First-principles data

crystal	symmetry	theory	calculated least direct gap [eV]
NaCaCrCl6	P-31c	HSE06	4.13